When W₅Ge₃ (P6₃/mcm) is calculated with optB86b-vdW, the near-Fermi-level density of states (DOS, window half-width ≈ 0.4 eV) is 0.701 states/eV per atom.

When ordered WSnS₁.₅Se₂.₅ (P3m1) (pressure: 2 GPa) is calculated with PBE+D3(BJ), the near-Fermi-level density of states (DOS, window half-width ≈ 0.4 eV) is 0.282 states/eV per atom.

When Co4NiSi10 (Immm) (+1.8% shear strain between [100] and [001]) is calculated with DFT (PBEsol), the near-Fermi-level density of states (DOS, window half-width ≈ 0.4 eV) is 0.278 states/eV per atom, the strain-induced change in total energy is 0.632 meV per atom and the shearing stress (τ) is 0.912 GPa.

When Pb₃Si₃Sb₈ (Pm) is calculated with DFT (PBE), the near-Fermi-level density of states (DOS, window half-width ≈ 0.4 eV) is 0.400 states/eV per atom.

We ran DFT (PBEsol) on CuRh2Se4 (Fd-3m) (remark: doubtful: the average over energy may be far from the value at the Fermi level itself, and can even change the other way) and found that its near-Fermi-level density of states (DOS, window half-width ≈ 0.4 eV) is 0.439 states/eV per atom.

We ran DFT (PBEsol) on NbTi₃O₈ (Immm) (biaxial ε_∥ = -0.5%, (001) plane) (remark: doubtful: the average over energy may be far from the value at the Fermi level itself, and can even change the other way) and found that its near-Fermi-level density of states (DOS, window half-width ≈ 0.4 eV) is 0.351 states/eV per atom.

We ran WC on Hf₂TiN₃ (C2/c) and found that its near-Fermi-level density of states (DOS, window half-width ≈ 0.4 eV) is 0.372 states/eV per atom.

When TiTa₂NbAl₁₂ (Pmmm) ([010]–[001] shear strain: +6.75%) is calculated with DFT (LDA), the near-Fermi-level density of states (DOS, window half-width ≈ 0.4 eV) is 0.256 states/eV per atom.